Simulation summary

* structural model 3 of SiO2 on (001)-oriented Si, Si atom (bonded to 4 O at 1.60 to 1.63 Å; 1.1 Å into the amorphous SiO2 from the interface) in a stack: PBEsol ΔSCF on HSE06 geometries (remark: atoms' shifts narrowly missed their lab check; one small model of the interface; the frozen core made Si's shifts 12% too large in test molecules; includes this model's interface dipole) Si 2p chemical shift from the average binding energy in the bulk-like region of the elemental Si 3.29 eV, Si 2p binding-energy shift in the initial-state approximation, referenced to the mean line inside the silicon 1.44 eV, final-state screening component of the Si 2p XPS shift from the mean line in the bulk-like region of the Si 1.85 eV